Calculated properties

According to r²SCAN, La2Pt4Ge3Si (P-4m2) has a formation energy of -1.1 eV/atom.
According to r²SCAN+U, Rb3La3NpO8 (R-3m, rhombohedral) has a formation energy of -3.0 eV/atom.
According to r²SCAN, Ca3Cu3Ga8 (C2/m, monoclinic) has a formation energy of -0.4 eV/atom.
At the r²SCAN level, Ni2PtAu (Pmmm, orthorhombic) shows a formation energy of 0.0 eV/atom.
According to r²SCAN, Mg4Ir3Cu (I4/mmm, tetragonal) has a formation energy of -0.3 eV/atom.
According to r²SCAN+U, ZnVP2O7 (P-1, triclinic) has a formation energy of -2.3 eV/atom.
At the r²SCAN level, Ca2Au3Bi (P6/mmm, hexagonal) shows a formation energy of -0.7 eV/atom.
According to r²SCAN+rVV10, Nb2MoSe4S2 (R3m, rhombohedral) has a formation energy of -0.9 eV/atom.